Computed values

A (1 -1 1)-oriented surface of Rb<sub>2</sub>Te<sub>3</sub>O<sub>7</sub> [No. 2] was studied in r2SCAN, where its surface energy equals 0.15 J/m².
The (112) surface of Ba2YAlTe5 [Cmc21] was studied in r2SCAN, where its surface energy equals 0.47 J/m².
The (102) surface of SbAsSe3 [Pnma] was studied in r2SCAN+rVV10, where its surface energy equals 0.24 J/m².
Within r2SCAN, the (001) surface of YZr4N5 [I4/m] is found to have a surface energy of 1.45 J/m².
Within r2SCAN, the (111) surface of C15 HfW2 [Fd-3m] is found to have a surface energy of 3.46 J/m².
Within r2SCAN, a (10-10)-oriented surface of K<sub>3</sub>Ta<sub>3</sub>O<sub>6</sub>(BO<sub>3</sub>)<sub>2</sub> [No. 189] is found to have a surface energy of 1.12 J/m².
A (0 0 1)-oriented surface of Mg<sub>5</sub>Ag<sub>3</sub> [No. 140] was studied in r2SCAN, where its surface energy equals 0.92 J/m².
The (211) surface of chalcopyrite AgAlSe2 [I-42d] was studied in r2SCAN+rVV10, where its surface energy equals 0.65 J/m².
The (201) surface of OsSe2 [Pa-3] was studied in r2SCAN, where its surface energy equals 1.53 J/m².
Within r2SCAN+rVV10, a (10-11)-oriented surface of CdI2-type GeTe<sub>2</sub> is found to have a surface energy of 0.28 J/m².
Within r2SCAN, a (10-10)-oriented surface of LiHg<sub>3</sub> [No. 194] is found to have a surface energy of 0.34 J/m².
Within r2SCAN, a (11-20)-oriented surface of Mn<sub>3</sub>Co<sub>4</sub>Si [No. 166] is found to have a surface energy of 2.44 J/m².
A (1 1 1)-oriented surface of Zr<sub>2</sub>TcCo [No. 225] was studied in r2SCAN, where its surface energy equals 2.34 J/m².
A (1 0 1)-oriented surface of alpha-MoGe<sub>2</sub> was studied in r2SCAN+rVV10, where its surface energy equals 2.12 J/m².
Within r2SCAN, a (1 0 1)-oriented surface of Tc<sub>3</sub>Fe<sub>13</sub> [No. 38] is found to have a surface energy of 2.74 J/m².
A (1 1 0)-oriented surface of Sc<sub>3</sub>Cu [No. 62] was studied in r2SCAN, where its surface energy equals 1.52 J/m².
The (100) surface of GaSiO3 [I41/a] was studied in r2SCAN, where its surface energy equals 0.91 J/m².
A (0 1 0)-oriented surface of LaAuO<sub>3</sub> [No. 14] was studied in r2SCAN, where its surface energy equals 0.58 J/m².
Within r2SCAN, the (110) surface of gamma′-Fe4N [Pm-3m] is found to have a surface energy of 2.13 J/m².
A (1 1 -3)-oriented surface of La<sub>2</sub>MnTiO<sub>6</sub> [No. 14] was studied in r2SCAN, where its surface energy equals 1.08 J/m².
Within r2SCAN, a (3 0 1)-oriented surface of BaZnSb<sub>2</sub> [No. 62] is found to have a surface energy of 0.44 J/m².
Within r2SCAN, a (1 1 0)-oriented surface of YPd<sub>2</sub>Ge [No. 62] is found to have a surface energy of 1.28 J/m².
Within r2SCAN, a (01-12)-oriented surface of Sc<sub>3</sub>CuGa<sub>2</sub> [No. 164] is found to have a surface energy of 1.42 J/m².
The (01-18) surface of Zr3TaFe8 [R3m] was studied in r2SCAN, where its surface energy equals 2.57 J/m².
Within r2SCAN, the (331) surface of Mg6Cu16Si7 [Fm-3m] is found to have a surface energy of 1.27 J/m².
Within r2SCAN, a (0 0 1)-oriented surface of Sc<sub>3</sub>RuSi<sub>3</sub> [No. 62] is found to have a surface energy of 1.48 J/m².
Within r2SCAN, a (1 1 -2)-oriented surface of SrPd<sub>3</sub>P<sub>2</sub> [No. 12] is found to have a surface energy of 0.92 J/m².
A (0001)-oriented surface of alpha-Ge<sub>3</sub>N<sub>4</sub> was studied in r2SCAN, where its surface energy equals 2.11 J/m².
A (1 0 3)-oriented surface of ScCu<sub>6</sub>Si<sub>2</sub> [No. 123] was studied in r2SCAN, where its surface energy equals 1.53 J/m².
A (0 1 0)-oriented surface of Al<sub>17</sub>O<sub>21</sub>N<sub>3</sub> [No. 1] was studied in r2SCAN, where its surface energy equals 1.70 J/m².
Within r2SCAN, a (20-21)-oriented surface of ScNbGaC [No. 187] is found to have a surface energy of 1.81 J/m².
A (11-20)-oriented surface of h-YInO<sub>3</sub> was studied in r2SCAN, where its surface energy equals 1.03 J/m².